We ran rev-vdW-DF2 on Al(N(CH3)2)2(Cp)* → Al(N(CH3)2)(Cp)* + N(CH3)2* on the Al/Sc-terminated Al3Sc(111) surface (remark: this method puts whole depositions too far uphill) and found that its ΔE_rxn (species adsorbed separately) is -0.14 eV.
We ran RPBE//rev-vdW-DF2 on the reaction CH3C(C)C(CH)O* → CH3C(C)CO* + CH* on Ru(0001) (remark: not checked against measurements) and found that its ΔE_rxn (species adsorbed separately) is -0.40 eV.
When the reaction AlH3* + CuI* → AlH3I* + Cu* on Cu(111) is calculated with optB88-vdW//rev-vdW-DF2 (remark: this method puts whole depositions too far uphill; a bond is so stretched that an adsorbate may be little more than its pieces), the ΔE_rxn (species adsorbed separately) is 0.21 eV.
When MoO2Cl(a) → MoOCl(a) + O(a) on the Si-terminated (112) face of the tetragonal polymorph of MoSi2 is calculated with r²SCAN+rVV10//rev-vdW-DF2 (remark: this method puts whole depositions too far uphill; the surface itself rearranges), the ΔE_rxn (species adsorbed separately) is -0.14 eV.
We ran r²SCAN+rVV10 on the reaction [C5H7O2]* + Mo(MeCp)(CO)2(NO) → [C5H7O2]Mo(MeCp)(CO)(NO)* + CO (Mo(MeCp)(CO)2(NO) = dicarbonyl(methylcyclopentadienyl)(nitrosyl)molybdenum) at a full inhibitor layer of acetylacetone (enol) (bound by Hacac → C5H7O2* + ½ H2; 3.3 per nm²) on bare (110) face of molybdenum (supercell area of 1.54 nm²) (remark: not checked against measurements) and found that its energy of the adsorbed products relative to the separated reactants is 1.69 eV and its reaction energy from the separated reactants to the separated products is 1.69 eV.
We ran PBE0-D3(BJ) on r²SCAN+rVV10 geometries on the reaction Si-Si + HF → Si-F + H-Si of one molecule with one Si-Si bond in a-SiC:H with 42 at.% H (modeled as Si40C44H60) (avg. over 3 typical bond sites) (remark: the same calculation in r2SCAN+rVV10 missed its lab check on reaction energies; the glass is a bond-switching model; many such bonds gave no path; at some sites the attacked bond doesn't fully break) and found that its energy of reaction from the separated gas molecule and glass, negative when energetically favored is -0.01 eV.
When the reaction MoF6 → MoF5* + F* at a full inhibitor layer of acetic acid (bound by AcOH + OH* → C2H3O2* + H2O; 3.4 per nm²), less one molecule per cell, on amorphous SiO2 with 4.1 OH per 100 Å² of surface (supercell area of 1.45 nm²) is calculated with optB88-vdW//r²SCAN+rVV10 (remark: not checked against measurements; one patch of a glass that a learned potential made; the slab has a lower form), the energy of the adsorbed products relative to the separated reactants is -0.08 eV.
When the elementary step CH3C(CH)NH* + * → CH3C(CH)N* + H* on CoSi2(111) with Si termination is calculated with rev-vdW-DF2 (remark: not checked against measurements), the ΔE_rxn (species adsorbed separately) is 0.30 eV.
When WOCl4* + H* → WOCl3* + HCl* on W(110) is calculated with r²SCAN+rVV10//rev-vdW-DF2 (remark: this method puts whole depositions too far uphill), the ΔE_rxn (species adsorbed separately) is 1.36 eV.
We ran RPBE//r²SCAN+rVV10 on the etch step H(g) → H (on its neighbour Si), with the surface's Ge-Si parted (the first reaction of H• near the Ge-Si back bond of (*Si)2(*SiH)GeH) on Si0.5Ge0.5(100)-(2×1), with one H on each dimer atom (at a site where one Si atom starts bonded to Si at 2.35, Ge at 2.38, Ge at 2.40, Ge at 2.41 Å, 1.22 nm² cell) (remark: not checked against measurements; its electronic state is in doubt; one random arrangement of the alloy) and found that its reaction energy from the separated reactants to the product is -1.11 eV.
We ran RPBE//rev-vdW-DF2 on the decomposition of chemisorbed or physisorbed AlHF2 to surface-bound AlHF and F on Al/Co-terminated CoAl(110) (remark: this method puts whole depositions too far uphill) and found that its ΔE_rxn (species adsorbed separately) is 0.70 eV.
When Al(CH3)3(ads) → Al(CH3)2(ads) + CH3(ads) on Al3Ti(110) with Al termination is calculated with r²SCAN+rVV10//rev-vdW-DF2 (remark: this method puts whole depositions too far uphill), the ΔE_rxn (species adsorbed separately) is 0.03 eV.
We ran RPBE//r²SCAN+rVV10 on the etch step (*Si)2SiF2 + H2O2(g) → (*Si)SiF2(OH) + *Si(OH) (H2O2 breaking the Si-Si back bond; once the site has reacted with 1 HF) on dimer-reconstructed Si(100)-(2×1) surface with each dimer atom capped by one H (cell area 1.18 nm²) (remark: not checked against measurements) and found that its reaction energy from the separated reactants to the product is -3.62 eV and its reaction energy relative to the separated reactants, at the most favorable site found is -3.86 eV.
We ran optB88-vdW//r²SCAN+rVV10 on the reaction O-H* + Hf(MeCp)2Me(OMe) → O-Hf(MeCp)2(OMe)* + CH4 (Hf(MeCp)2Me(OMe) = methoxo(methyl)bis(methylcyclopentadienyl)hafnium) at a full inhibitor layer of butanethiol (bound by BuSH + OH* → C4H9S* + H2O; 3.3 per nm²) on amorphous HfO2 with 6.7 OH per 100 Å² of surface (supercell area of 1.19 nm²) (remark: not checked against measurements; a surface atom is drawn up, over an unknown barrier; one patch of a glass that a learned potential made; the separated products may be too high) and found that its reaction energy from the separated reactants to the separated products is -0.70 eV.
We ran r²SCAN+rVV10//rev-vdW-DF2 on CH3C(C)CH(ads) → CH3CC(ads) + CH(ads) on TaSi2(10-12) with Si termination (remark: not checked against measurements) and found that its ΔE_rxn (species adsorbed separately) is 0.27 eV.
When the reaction OH* → H* + O* on Rh(211) precovered with 7.5 O per nm² (1.07 nm² cell) is calculated with r²SCAN+rVV10//rev-vdW-DF2 (remark: not checked against measurements; the slab's lower magnetic state isn't used), the ΔE_rxn (species adsorbed separately) is 0.89 eV.